{"formula": "gaseous nPrCOOH", "case": "name: butyric acid", "xc": "binary-encounter-Bethe (BEB) theory on Hartree-Fock orbitals with an ωB97M-V threshold", "remark": "not checked against measurements", "total electron-impact ionization cross section at 100 eV [Å²]": 12.1, "total electron-impact ionization cross section at 200 eV [Å²]": 10.0, "total electron-impact ionization cross section at 500 eV [Å²]": 6.08, "total electron-impact ionization cross section at 1000 eV [Å²]": 3.73}
{"formula": "gaseous ScBr3", "case": "name: scandium tribromide", "xc": "binary-encounter-Bethe (BEB) theory on Hartree-Fock orbitals with an ωB97M-V threshold", "remark": "not checked against measurements; Hartree-Fock's electronic state may differ from DFT's", "total electron-impact ionization cross section at 100 eV [Å²]": 13.7, "total electron-impact ionization cross section at 200 eV [Å²]": 10.4, "total electron-impact ionization cross section at 500 eV [Å²]": 5.88, "total electron-impact ionization cross section at 1000 eV [Å²]": 3.51}
{"formula": "gaseous BF(OH2)", "case": "name: aquafluoroboron", "xc": "binary-encounter-Bethe (BEB) theory on Hartree-Fock orbitals with an ωB97M-V threshold", "remark": "not checked against measurements", "total electron-impact ionization cross section at 100 eV [Å²]": 5.02, "total electron-impact ionization cross section at 200 eV [Å²]": 4.29, "total electron-impact ionization cross section at 500 eV [Å²]": 2.69, "total electron-impact ionization cross section at 1000 eV [Å²]": 1.68}